Mn3Ga (space group Pm-3n), +0.5% uniaxial strain along [111] / PET-OMat-S (machine-learned potential) / volume 11.6 Å3/atom
Chevrel-phase InMo6Se8 (space group #148), biaxially strained by +2% in the (0001) plane, cell otherwise fixed / PBEsol / density of states N(E) averaged over approximately E_F ± 0.4 eV 0.555 states/eV per atom / strain-induced change in total energy 5.050 meV atom⁻¹ / ⟨σ_∥⟩ (tension positive) 1.948 GPa
Sn2CuAg5 (space group #6), ε_[001] = +0.5%, uniaxial / PBEsol / volume 17.5 Å3/atom
AlGaNa2O4 (space group #7) / r2SCAN / electron effective mass m* 0.41 m_e